Simulation summary

We ran r2SCAN meta-GGA on a neutral O vacancy (next to 1 Nb and 1 Zr) in Ba2ZrNbO6 [P4/mmm] (30-atom cell, from the pure elements) and found that its ΔEf is 6.8 eV.